DFT results

Crystal  Symmetry  Case  Functional  Remark  Result
SrCo2Ga3  #63  neutral Co_i defect, supercell size: 24 atoms, reference: pure elements  optB88-vdW  doubtful: it includes the strain energy of another functional's geometry  defect formation energy 2.40 eV
La2ZnVO6  #148  (11-20) surface, t_film = 8.4 Å  PET-OMat-S (machine-learned potential)  -  surface energy 0.75 J/m²
Nb14WRh  Cmmm  -  DFT (r2SCAN)  -  lattice constant a 6.516 Å; lattice constant b 9.338 Å; lattice constant c 9.211 Å
Sn5Ge2Si9  #1  neutral V_Si defect (site 6 of 9), cell size N_atoms = 32  DFT (r2SCAN)  -  computed gap between filled and empty levels 0.000 eV
B1 plutonium telluride  -  (110) surface, t_film = 6.5 Å  DFT (LDA)  -  net moment 2.99 μB per atom
Mn4NiAuN2  P-6m2  -  DFT (PBEsol)  without LO-TO splitting  top optical phonon 533 cm⁻¹
Rh6CuAl5  Cmmm  -  PET-MAD-S 1.6 (machine-learned potential)  without LO-TO splitting  top optical phonon 388 cm⁻¹
Au4Cu  #87  (100) surface, t_film = 6.4 Å  DFT (PBEsol)  -  work function 4.97 eV
AuO  #88  (110) surface, t_film = 9.6 Å  WC  doubtful: it includes the strain energy of another functional's geometry  surface energy 1.02 J/m²
Ca4IrRh2PtSi4  #6  -  TM  -  density of states within about 0.4 eV of the Fermi level 0.501 states/eV per atom
BaSiSe3  C2/m  (001) surface, 5.3 Å film  DFT (r2SCAN)  -  surface energy 0.15 J/m²
PdNi2Al3  #123  (110) surface, t_film = 10.3 Å  HSE03  -  computed band gap 0.00 eV
CaPd4Ga6  #187  Al_Ga defect (11-fold site), 8.33% Al substitution  DFT (r2SCAN)  -  lattice constant a 7.386 Å; lattice constant c 3.948 Å; mean distance from the doped site to its 11 nearest neighbours 2.798 Å; change in volume per atom -0.315 %
rocksalt neptunium monoselenide  -  (110) surface, t_film = 6.0 Å  DFT (r2SCAN)  -  net moment 2.21 μB per atom
Hf2Ti3N4  #164  P_N defect (site 2 of 2), sublattice concentration 1/16  DFT (r2SCAN)  doubtful  substitution energy 3.55 eV
Ca4Zn3Sn  R-3m  (10-10) surface, 6.0 Å film  hybrid DFT (HSE06)  -  work function 2.93 eV
Al2Si2O7  P21/c  (010) surface, 9.3 Å film  hybrid DFT (HSE06)  -  computed band gap 5.92 eV
Cd3ZnTe4  #121  -  PET-OMat-S (machine-learned potential)  -  shear modulus (Hill average) 14.96 GPa; Young's modulus (Hill average) 39.47 GPa; elastic constant C11 48.33 GPa; elastic constant C12 30.24 GPa; elastic constant C13 30.31 GPa; elastic constant C33 48.23 GPa
Zn3S2Se  #36  In_Zn defect (site 3 of 3), 16.7% In substitution  EV93  doubtful: the moment doesn't fit the electron count, so bands are partly filled on this k-mesh  net spin moment of the cell 0.860 μB; largest spin moment on one atom 0.267 μB
Sb4SeTe5  #160  -  PET-MAD-S 1.6+D3(BJ) (machine-learned potential)  -  shear modulus (Hill average) 19.74 GPa; Young's modulus (Hill average) 49.61 GPa; elastic constant C11 66.36 GPa; elastic constant C12 19.82 GPa; elastic constant C13 22.51 GPa; elastic constant C33 46.60 GPa
MgLa2Sn8  #123  neutral H_i defect, cell size N_atoms = 33  LAK  -  density of states within about 0.4 eV of the Fermi level 0.475 states/eV per atom
CoAs2O6  P-31m  (10-11) surface, 9.1 Å film  DFT (PBEsol)  not the ground state  ionization potential 6.03 eV
sinoite (disilicon dinitride oxide)  -  Na_Si defect, sublattice concentration 1/12  hybrid DFT (HSE06)  doubtful: it includes the strain energy of another functional's geometry  substitution energy 10.33 eV
Cs2BiF6  #225  -  SevenNet-0 (machine-learned potential)  -  bulk modulus 9 GPa